First-principles data

| crystal | space group | case | theory | result |
|---|---|---|---|---|
| SnPt2S2Se4 | P3m1 | +2.4% uniaxial strain along [1-100], other dimensions held | r2SCAN+D3(BJ) | average nearest-neighbor distance 2.531 Å; minimum first-shell distance around Sn 2.592 Å; maximum first-shell Sn–neighbour separation r_max 2.705 Å |
| Mg2Al6N | Fm-3m, cubic | - | GGA-PBEsol | volumetric mass density 2.594 g/cm³; average nearest-neighbor distance 2.292 Å; a 8.315 Å; mean distance between the Al site and its first-shell neighbors 2.106 Å |